Simulation summary

crystal	space group	case	theory	remark	result
a-InGaO (In:Ga = 1:1)	-	nearest metal to an H on metal at an O vacancy holding one H (charge -1; with two electrons trapped on metals)	r²SCAN ΔSCF	not checked against measurements; a learned potential made the glass; without the cell's charged background, about 0.2 eV higher per unit of positive charge; some sites may ionize in a larger cell; some sites aren't minima in HSE06; some sites include a lasting rearrangement of the glass; most sites are probably less stable than at charge +1	average Ga 2p chemical shift at 18 gallium sites from the mean gallium binding energy in the defect-free film -0.12 eV; Ga 2p BE shift vs. the defect-free film's Ga mean (lowest of 18 Ga sites) -0.74 eV; maximum ΔEB(Ga 2p) over 18 Ga-occupied sites, referenced to the mean for Ga in the defect-free film 0.66 eV; mean core-level binding-energy shift ΔEB of Ga 2p (14 sites bonded to 3 O and 1 H, zero at the Ga average of the defect-free film) -0.10 eV; mean core-level binding-energy shift ΔEB of Ga 2p (4 sites bonded to 4 O and 1 H, zero at the Ga average of the defect-free film) -0.17 eV
hydroxylated α-cristobalite SiO2(101) (single silanols, 4.9 OH/nm²)	-	band of the rock of CH3 bonded to Si (mixed with the antisymmetric Si-C stretch of CH3 bonded to Si; the 2nd highest in wavenumber of 3 such; 2 modes per cell) at the reacting site before the step O-SiMe3* + SiH2(NEt2)2 → O-SiH2(NEt2)* + SiMe3(NEt2) (earlier: SiMe3(NMe2) binds at O-H and loses NMe2 as HNMe2), cell area 1.6 nm²	DFT-PBEsol	such values missed their lab check in r2SCAN+rVV10	harmonic band position averaged over modes with intensities as weights 739 cm^-1
β-Ga2O3	C2/m	Li on Ga's site next to a vacancy of O, charge +1, spin 1/2, on the Ga site with 4 O at a mean 1.84 Å and the O site with 3 Ga at a mean 1.91 Å, about C1 symmetry	r²SCAN on HSE06 geometries	-	spin population summed over all Ga atoms -0.02 electrons; spin population summed over all Li atoms 0.00 electrons; spin population summed over all O atoms 1.03 electrons
Ir(CO)2 adsorbed on Si-terminated IrSi(011) (b < a < c) precovered with 15.3 Si nm⁻²	-	surface cell area 1.57 nm²	rev-vdW-DF2	this method missed its lab check on clean surfaces; the surface itself rearranges; the layer rearranges into a lower form than its reference; an adsorbed state may be short-lived; the layer is metastable	formation energy relative to Ir(s), CH4(g), H2O(g) and H2(g) 1.79 eV; change in E_ads with respect to the pristine surface (positive = less strongly bound) -0.41 eV
the gas-phase dissociation NbF5(SMe2)⁻ → NbF4(SMe2)⁻ (as loosely held pieces) + F	-	-	ωB97M-V//ωB97X-D3(BJ)	not checked against measurements	dissociation energy at 0 K 5.78 eV
the third intermediate in the aqueous cleavage of the Si-O bond of Si(OSiH3)2(OH)-OH (a cluster model of SiO2) by HF2⁻ with NH4⁺	-	3 further explicit waters, etchant at 1 mol/L, its parts already together, associative path; at this point: adduct	B3LYP-D4/C-PCM	-	Si–O(leaving group) distance 1.890 Å; internuclear separation R(Si–F) of the new bond 1.711 Å; angle θ between the newly formed bond and the bond to the leaving group (LG) 178 °
near-interface O vacancy complexed with 2 F atoms at a-Al2O3/monolayer MoS2	-	depth in a-Al2O3 = 1.5 Å, relative to interface 1	HSE06+D3(BJ)	one site in one model; not checked against measurements	EB (positive = exothermic binding) from 2 atomic F, same charge 0 on both sides of the reaction 12.46 eV
gaseous Ti(OMe)3(OSiMe3)	-	name: trimethoxo(trimethylsiloxo)titanium	G0W0@ωB97X-D3(BJ)//ωB97X-D3(BJ)	not checked against measurements	vertical ionization energy from occupied level 7 (counted from the HOMO, degenerate levels as one) 12.8 eV; vertical ionization energy from occupied level 8 (counted from the HOMO, degenerate levels as one) 13.4 eV; vertical ionization energy from occupied level 9 (counted from the HOMO, degenerate levels as one) 13.7 eV; vertical ionization energy from occupied level 10 (counted from the HOMO, degenerate levels as one) 14.2 eV; vertical ionization energy from occupied level 11 (counted from the HOMO, degenerate levels as one) 15.1 eV; vertical ionization energy from occupied level 12 (counted from the HOMO, degenerate levels as one) 15.4 eV
fluorinated bixbyite In2O3(111), with 10.1 F per nm²	-	etch step *InF3 + *O + HF(g) + HF(g) → *InF3-F + *O-H + HF(g) (HF splitting its H-F bond over InF3 and O, with a second HF as the proton's relay), at a site with one In that starts bonded to O at 2.09, O at 2.17, O at 2.29, F at 2.11, F at 2.16 and F at 2.24 Å, 1.78 nm² cell	r²SCAN+rVV10	the saddle covers only a later part of the step; the surface has many forms, and lower ones may exist	ZPE correction to the activation energy from the adsorbed state 0.02 eV; vibrational zero-point correction to the saddle-point energy relative to the infinitely separated reactants 0.14 eV
reaction Mo(PhEt)2* → Mo(cyclo[C(CHCH3)CHCHCHCHCH])(PhEt)* + H* on Mo(110) precovered with 4.6 H per nm²	-	1.75 nm² cell, PhEt: ethylbenzene	harmonic transition-state theory on optB88-vdW//rev-vdW-DF2	the same calculation in rev-vdW-DF2 missed its lab check on clean surfaces' barriers; may be too fast, as any rise to the separated fragments isn't counted	log₁₀ of the forward rate constant kf (s⁻¹) at 200 °C 9.7; log₁₀ of the forward rate constant kf (s⁻¹) at 300 °C 10.4; log₁₀ of the forward rate constant kf (s⁻¹) at 400 °C 10.8
substitutional K on the Mo site in amorphous MoN	-	sample mean, one value per site	DFT (r2SCAN)	not checked against measurements; a learned potential made the glass; other atoms move most in some hops; some hops don't start from their lowest state; only 1 site gave a value; sites were chosen for an easy hop of the host's atom	migration barrier into a neighboring Mo vacancy 0.48 eV
clean (-111) face of ZrO2 in the monoclinic phase	-	C atom (bonded to 3 H and Si; one of 3 alike) of intact adsorbed SiMe3(OMe), adsorbed at a surface density of 0.75 × 10¹⁴ per cm²	r²SCAN ΔSCF on r²SCAN+rVV10 geometries	not checked against measurements; at best metastable, as a reacted form is lower	ΔBE(C 1s) referenced to C with 3 H neighbors and one Si neighbor in gaseous SiMe3(OMe) 0.26 eV; initial-state part of the C 1s shift (relative to C bonded to 3 H and Si in gaseous SiMe3(OMe)) 1.11 eV; final-state (screening) part of the C 1s shift (relative to C bonded to 3 H and Si in gaseous SiMe3(OMe)) -0.85 eV
diamond cubic elemental silicon	-	Cu–Ge complex (Cu_i–Ge_Si), charge 0, spin 1/2, about C2v symmetry, nucleus: Ge with 4 Si at 2.39 to 2.44 Å and 1 Cu at 2.79 Å, part of the defect, 2.79 Å from the atom with the most spin	PBEsol on HSE06 geometries	probably depends on the cell's size; the isotropic part lacks core polarization	isotropic ⁷³Ge hyperfine constant -15.8 MHz; anisotropic ⁷³Ge hyperfine coupling constant b (A∥ = a + 2b) -0.01 MHz
the gas-phase ligand exchange TiF4 + GeH4 → TiHF3 + GeH3F	-	-	transition-state theory with Eckart tunneling on PBE0-D3(BJ)//ωB97X-D3(BJ)	not checked against measurements	base-10 logarithm of the limiting high-pressure rate constant k∞ in cm³ molecule⁻¹ s⁻¹ at 100 °C -31.7; base-10 logarithm of the limiting high-pressure rate constant k∞ in cm³ molecule⁻¹ s⁻¹ at 200 °C -27.6; base-10 logarithm of the limiting high-pressure rate constant k∞ in cm³ molecule⁻¹ s⁻¹ at 300 °C -24.9; base-10 logarithm of the limiting high-pressure rate constant k∞ in cm³ molecule⁻¹ s⁻¹ at 400 °C -22.9
amorphous In-Ga-Zn-O (In:Ga:Zn = 1:3:6)	-	O atom (bonded to 4 Zn; 3.25 Å from the defect) at interstitial H (charge -1; as a hydroxyl; nearest metals Zn at 2.6 Å, Zn at 2.7 Å, Zn at 2.9 Å, Ga at 3.0 Å and In at 3.2 Å)	LAK on r²SCAN geometries	such values missed their lab check; a learned potential made the glass; it may ionize in a larger cell; metals trap two of the electrons, and in HSE06 such forms are almost never as stable as charge +1	NQCC C_Q for ¹⁷O 2.20 MHz
amorphous In-Ga-Zn-O (In:Ga:Zn = 3:2:1)	-	O atom (bonded to 3 In at 2.05 to 2.28 Å), melt-quench model no. 5, without defects	DFT (r2SCAN)	such values missed their lab check; a learned potential made the glass	NQCC C_Q for ¹⁷O 4.94 MHz; quadrupolar asymmetry parameter ηQ 0.60
restructured form of amorphous Al2O3 with F	-	one impact of a neutral 15 eV Ar atom, incidence normal to the surface, impact site 0.1 Å from the uppermost Al atom, passing 0.84 Å from F sitting 1.3 Å above the top and 0.10 Å from Al sitting at the top, target at 0 K, taken at the strongest force on the projectile	r²SCAN molecular dynamics	one trajectory, not a mean; a learned potential made the glass	force on the incident particle 14.4 eV/Å; internuclear distance between the projectile and the closest F atom 1.78 Å; depth of the incident particle beneath the highest host atom (negative when above) -2.66 Å; projectile KE 9.09 eV
freestanding (111)-oriented HfO2 thin film 6 cation layers thick, cut from the ferroelectric orthorhombic Pca2_1 phase	-	Ps ∥ c, OH⁻-covered positive face and H⁺-covered negative face (1 each), 2 Gd on Hf and 1 V_O per 45 Å² cell, dopants in the middle layers	r²SCAN+rVV10	not checked against measurements; the doped film is only metastable	average bond-vector change from doping in cation layer 1, counting from the positively polarized face 0.03 Å; average bond-vector change from doping in cation layer 2, counting from the positively polarized face 0.13 Å; average bond-vector change from doping in cation layer 3, counting from the positively polarized face 0.62 Å; average bond-vector change from doping in cation layer 4, counting from the positively polarized face 0.67 Å; average bond-vector change from doping in cation layer 5, counting from the positively polarized face 0.27 Å; average bond-vector change from doping in cation layer 6, counting from the positively polarized face 0.08 Å
wz-Zn0.67Mg0.33O alloyed with S at an anion fraction of 8.33%	-	zero stress, one Zn32Mg16O44S4 SQS supercell, best unconstrained minimum-energy path found for switching 48 f.u.	DFT (r2SCAN)	not checked against measurements	polarization reversal barrier 54.2 meV per formula unit
O-transfer step from adsorbed CCHCHCHCO to the Ir(100) surface, CCHCHCHCO* → CCHCHCHC* + O*	-	-	rev-vdW-DF2	not checked against measurements	reaction energy for separately adsorbed reactants and products -0.07 eV
short-circuited TaN(111)/wz-Al0.86Sc0.14N(0001)/TaN(111) heterostructure with each electrode terminated by its Ta plane	-	abrupt single-domain model, film of 8 cation layers, zigzag-chain ordering of the minority cation, NaCl-type TaN coherently strained to the film, at the interface where P points from the electrode into the film	r²SCAN+rVV10	not checked against measurements; an electrode reconstructed	interplanar distance from the film's interfacial cation layer to the nearest electrode plane 2.65 Å; vertical buckling in the electrode's terminating layer at the interface 0.23 Å; net Bader charge on the half of the electrode adjacent to the interface 3.31 e/nm²; mean Bader charge on the outermost nitrogen atoms of the film -2.14 e; largest outward offset of the film's N from its terminal cation layer 0.56 Å
amorphous In-Ga-Zn-O (In:Ga:Zn = 1:4:1)	-	Ga atom (bonded to 4 O; 2.53 Å from the defect) at interstitial H (charge -1; as H on metal; nearest metals Ga at 1.7 Å, Zn at 1.9 Å, Ga at 2.5 Å, Ga at 2.6 Å and Ga at 3.2 Å)	DFT (r2SCAN)	not checked against measurements; a learned potential made the glass; usually not the lowest form at this charge; without the cell's charged background, about 0.2 eV higher per unit of positive charge; with the core hole its sign may differ	Ga 1s XPS binding energy shift (initial-state approximation) referenced to the mean of all Ga sites in the defect-free film 0.47 eV; initial-state ΔBE(Ga 1s) vs. the same atom without the defect 0.02 eV
TS1 for Ta–O cleavage by H3PO4 in the Ta2O5 cluster model TaO(OH)2-OTaO(OH)2 in aqueous solution	-	4 further explicit waters, etchant at 1 mol/L, a path on which the metal first binds the new group; at this point: Ta-O forms	B3LYP-D4/C-PCM	-	Ta–O(leaving group) distance 1.910 Å; imaginary-mode frequency νi (magnitude) 82 cm^-1; bond-forming Ta–O distance 3.034 Å; angle between the forming bond and the leaving-group bond 75 °
elementary step Al(CH3)2Cl* → Al(CH3)2* + Cl* on CoAl(110) (Al/Co termination, CH3 precoverage 6.6 nm⁻²)	-	surface cell area 0.91 nm²	rev-vdW-DF2	this method puts whole depositions too far uphill; the layer rearranges into a higher form than its reference, and a lower one may exist; an adsorbed state may be short-lived	reaction energy for separately adsorbed reactants and products 0.12 eV
In_i near the a-HfO2/a-InGaZn4O7 interface	-	6.0 Å into the amorphous HfO2 from interface 1, bonded to 6 O at charge +3, bonded to 1 Hf + 3 O at charge +1	hybrid DFT (HSE06)	one site in one model	net spin moment of the cell at charge +1 0.00 Bohr magnetons; nearest-neighbour distance of the In atom (In–O), q = +1 2.135 Å; IAO-based partial atomic charge on In at total charge +1 0.42 e
interstitial Mg in amorphous CaMgSi2O6	-	Fermi energy at midgap	DFT (r2SCAN)	not checked against measurements; a learned potential made the glass	minimum-energy charge state q 2 e
InGaZnO4 (amorphous, low density, 5.53 g/cm³)	-	O atom (neighbours Ga at 1.83 Å (which has 4 O), Ga at 1.85 Å (4 O), Zn at 2.06 Å (4 O)), pristine, quenched model 8, 1 eV broadening, energies calibrated against the measured ZnO peak	r²SCAN with a full core hole	not checked against measurements; a learned potential made the glass	peak absorption cross section at the oxygen K edge (1st peak out of 3) 1.23 Mb; O K-edge XAS peak cross-section (peak 2 of 3) 0.92 Mb; O K-edge XANES intensity at the top of peak 3 of 3 (as a cross section) 0.42 Mb
Co monomer on Al(111) with a quarter of the first-layer atoms replaced by Ge	-	-	r²SCAN+rVV10	not checked against measurements; the adatom is metastable, as it's lower once it enters or rearranges the surface; functionals disagree on its spin; the added element's arrangement is assumed	surface migration energy by the hopping mechanism, easiest direction 0.247 eV; exchange diffusion barrier with a surface atom 0.039 eV
antiferrodistortive strontium titanium oxide	-	Hg replacing Ti, charge -1, spin 1/2, about C1 symmetry, nucleus: O with 1 Ti at 1.87 Å, 1 Hg at 2.12 Å and 3 Sr at 2.54 to 3.04 Å, 2.12 Å from the atom with the most spin, mean of 2 alike	r²SCAN on HSE06 geometries	this charge is never the stable one; some of the distortion may be the host's own	¹⁷O NQCC -5.20 MHz; N↑ − N↓ in the atom's Voronoi cell 0.139 electrons
reactant complex of the gas-phase oxidative addition Rh(Me-amd)(CO)2 + CH3OH → RhH(Me-amd)(CH3O)(CO)2	-	singlet; Me-amd: N,N'-dimethylacetamidinate	ωB97X-D3(BJ)	-	S − ΣS(free reactants) at 298 K, 1 bar -142.5 J/(mol K); total Hirshfeld charge of the reactant 1 fragment 0.05 e
amorphous In-Ga-Zn oxide (In:Ga:Zn = 5:1:3)	-	In atom (bonded to 5 O at 2.07 to 2.29 Å) (the lower in coupling of 2 such), defect-free, quenched sample 6	HSE06 on r²SCAN geometries	such values missed their lab check, which had only other elements; a learned potential made the glass	¹¹⁵In nuclear quadrupole coupling constant (C_Q) -215 MHz
2H-aluminium nitride	-	vacancy–Hf complex (V_N–Hf_Al), charge -2, atom: Al with 3 N at 1.97 to 1.98 Å, 1.8 Å from the defect	HSE06 ΔSCF on r²SCAN geometries	such values missed their lab check, which had only other elements	Al 2p core-level shift relative to the perfect crystal -2.05 eV